First-principles data

indium gallium oxide (amorphous, 1 In per 5 Ga), O atom (bonded to 3 Ga; 3.42 Å from the defect) at an O vacancy holding one H (charge -1; as H on metal; the missing O was bonded to 3 Ga; nearest metals Ga at 1.7 Å, Ga at 1.8 Å, Ga at 2.2 Å, In at 3.2 Å and Ga at 3.4 Å) / r2SCAN (remark: not checked against measurements; a learned potential made the glass; metals trap two of the electrons, and in HSE06 such forms are almost never as stable as charge +1; without the cell's charged background, about 0.2 eV higher per unit of positive charge; with the core hole its sign may differ) / initial-state chemical shift of the O 1s binding energy from its mean in the defect-free film: -0.39 eV / O 1s BE shift (initial state only, same atom, defective minus pristine): -0.23 eV
gallium zinc oxide (amorphous, 1 Ga per 2 Zn), O atom (bonded to 2 Ga and 1 Zn; 3.20 Å from the defect) at an O vacancy with one H 2.8 Å away (charge -1; as H on metal; the missing O was bonded to 3 Ga; the metals nearest to the vacant site are Ga at 1.5 Å, Ga at 1.6 Å, Ga at 2.5 Å, Zn at 3.3 Å and Zn at 3.7 Å) / r2SCAN (remark: not checked against measurements; a learned potential made the glass; metals trap two of the electrons, and in HSE06 such forms are almost never as stable as charge +1; without the cell's charged background, about 0.2 eV higher per unit of positive charge; with the core hole its sign may differ) / initial-state chemical shift of the O 1s binding energy from its mean in the defect-free film: -0.11 eV / O 1s BE shift (initial state only, same atom, defective minus pristine): -0.64 eV
indium gallium oxide (amorphous, 1 In per 1 Ga), O atom (bonded to 3 In; 3.23 Å from the defect) at an O vacancy holding one H (charge -1; as H on metal; the missing O was bonded to 3 In and 1 Ga; nearest metals Ga at 1.9 Å, In at 2.4 Å, In at 2.6 Å, In at 2.7 Å and In at 3.1 Å) / r2SCAN (remark: not checked against measurements; a learned potential made the glass; it may ionize in a larger cell; metals trap two of the electrons, and in HSE06 such forms are almost never as stable as charge +1; includes a lasting rearrangement of the glass; without the cell's charged background, about 0.2 eV higher per unit of positive charge; with the core hole its sign may differ) / initial-state chemical shift of the O 1s binding energy from its mean in the defect-free film: -0.38 eV / O 1s BE shift (initial state only, same atom, defective minus pristine): 0.06 eV
amorphous In-Ga-Zn-O (In:Ga:Zn = 2:3:1), O atom (bonded to 1 In, 2 Ga and 1 Zn; 2.71 Å from the defect) at an O vacancy holding one H (charge -1; as H on metal; the missing O was bonded to 1 In and 2 Ga; nearest metals Ga at 1.7 Å, In at 1.8 Å, Ga at 2.1 Å, Ga at 3.0 Å and Ga at 3.5 Å) / r2SCAN (remark: not checked against measurements; a learned potential made the glass; the structure isn't a minimum in HSE06; metals trap two of the electrons, and in HSE06 such forms are almost never as stable as charge +1; includes a lasting rearrangement of the glass; without the cell's charged background, about 0.2 eV higher per unit of positive charge; with the core hole its sign may differ) / initial-state chemical shift of the O 1s binding energy from its mean in the defect-free film: 0.54 eV / O 1s BE shift (initial state only, same atom, defective minus pristine): 0.04 eV
amorphous Ga2O3, O atom (bonded to 3 Ga; 3.69 Å from the defect) at an O vacancy holding two H (charge 0; as two H on metals; the missing O was bonded to 3 Ga; nearest metals Ga at 1.6 Å, Ga at 2.0 Å, Ga at 2.1 Å, Ga at 3.0 Å and Ga at 3.6 Å) / r2SCAN (remark: not checked against measurements; a learned potential made the glass; with the core hole its sign may differ) / initial-state chemical shift of the O 1s binding energy from its mean in the defect-free film: -0.81 eV / O 1s BE shift (initial state only, same atom, defective minus pristine): -0.03 eV
amorphous In-Ga-Zn oxide (In:Ga:Zn = 1:1:4), O atom (bonded to 2 In and 2 Zn; 3.60 Å from the defect) at interstitial H (charge -1; as H on metal; nearest metals Zn at 1.9 Å, In at 1.9 Å, Zn at 2.2 Å, Zn at 2.5 Å and Zn at 3.2 Å) / r2SCAN (remark: not checked against measurements; a learned potential made the glass; usually not the lowest form at this charge; includes a lasting rearrangement of the glass; without the cell's charged background, about 0.2 eV higher per unit of positive charge; with the core hole its sign may differ) / initial-state chemical shift of the O 1s binding energy from its mean in the defect-free film: -0.40 eV / O 1s BE shift (initial state only, same atom, defective minus pristine): -0.05 eV
gallium zinc oxide (amorphous, 5 Ga per 1 Zn), O atom (bonded to 2 Ga and 1 Zn; 2.10 Å from the defect) at an O vacancy holding two H (charge +2; as one H on metal and a hydroxyl; the missing O was bonded to 2 Ga and 1 Zn; nearest metals Ga at 1.8 Å, Ga at 2.1 Å, Zn at 2.5 Å, Ga at 2.9 Å and Ga at 3.1 Å) / r2SCAN (remark: not checked against measurements; a learned potential made the glass; without the cell's charged background, about 0.2 eV higher per unit of positive charge; with the core hole its sign may differ) / initial-state chemical shift of the O 1s binding energy from its mean in the defect-free film: 0.16 eV / O 1s BE shift (initial state only, same atom, defective minus pristine): 0.37 eV
gallium zinc oxide (amorphous, 2 Ga per 1 Zn), O atom (bonded to 2 Ga and 2 Zn; 3.73 Å from the defect) at interstitial H (charge -1; as H on metal; nearest metals Ga at 1.6 Å, Ga at 3.3 Å, Ga at 3.4 Å, Ga at 3.5 Å and Ga at 3.5 Å) / r2SCAN (remark: not checked against measurements; a learned potential made the glass; usually not the lowest form at this charge; without the cell's charged background, about 0.2 eV higher per unit of positive charge; with the core hole its sign may differ) / initial-state chemical shift of the O 1s binding energy from its mean in the defect-free film: -0.47 eV / O 1s BE shift (initial state only, same atom, defective minus pristine): -0.04 eV
amorphous In-Ga-Zn-O (In:Ga:Zn = 5:1:6), O atom (bonded to 2 In and 2 Zn; 3.45 Å from the defect) at interstitial H (charge +1; as a hydroxyl; nearest metals Zn at 2.4 Å, Zn at 2.4 Å, In at 2.6 Å, Ga at 2.7 Å and In at 2.9 Å) / r2SCAN (remark: not checked against measurements; a learned potential made the glass; without the cell's charged background, about 0.2 eV higher per unit of positive charge; with the core hole its sign may differ) / initial-state chemical shift of the O 1s binding energy from its mean in the defect-free film: -0.06 eV / O 1s BE shift (initial state only, same atom, defective minus pristine): 0.05 eV
gallium zinc oxide (amorphous, 1 Ga per 1 Zn), O atom (bonded to 1 Ga and 3 Zn; 3.03 Å from the defect) at an O vacancy (charge +2; the missing O was bonded to 2 Ga and 1 Zn; nearest metals Zn at 1.8 Å, Ga at 2.0 Å, Ga at 2.4 Å, Ga at 3.0 Å and Zn at 3.2 Å) / r2SCAN (remark: not checked against measurements; a learned potential made the glass; without the cell's charged background, about 0.2 eV higher per unit of positive charge; with the core hole its sign may differ) / initial-state chemical shift of the O 1s binding energy from its mean in the defect-free film: 0.39 eV / O 1s BE shift (initial state only, same atom, defective minus pristine): 0.09 eV
amorphous In-Zn oxide (In:Zn = 5:1), O atom (bonded to 2 In and 2 Zn; 2.59 Å from the defect) at an O vacancy (charge +2; the missing O was bonded to 4 In; nearest metals In at 2.3 Å, In at 2.7 Å, In at 2.7 Å, In at 2.8 Å and In at 3.4 Å) / r2SCAN (remark: not checked against measurements; a learned potential made the glass; without the cell's charged background, about 0.2 eV higher per unit of positive charge; with the core hole its sign may differ) / initial-state chemical shift of the O 1s binding energy from its mean in the defect-free film: 0.32 eV / O 1s BE shift (initial state only, same atom, defective minus pristine): 0.38 eV
indium zinc oxide (amorphous, 1 In per 2 Zn), O atom (bonded to 2 In and 2 Zn; 3.24 Å from the defect) at an O vacancy holding one H (charge +1; as H on metal; the missing O was bonded to 4 Zn; nearest metals Zn at 1.9 Å, Zn at 1.9 Å, Zn at 2.0 Å, Zn at 2.5 Å and Zn at 3.5 Å) / r2SCAN (remark: not checked against measurements; a learned potential made the glass; without the cell's charged background, about 0.2 eV higher per unit of positive charge; with the core hole its sign may differ) / initial-state chemical shift of the O 1s binding energy from its mean in the defect-free film: 0.24 eV / O 1s BE shift (initial state only, same atom, defective minus pristine): 0.06 eV